Computed values

HSE12 gives a (100)-oriented surface of Al1 Ca1 Pt2 Si1 in No. 129 (4.1 Å film) a calculated energy gap of 0.00 eV.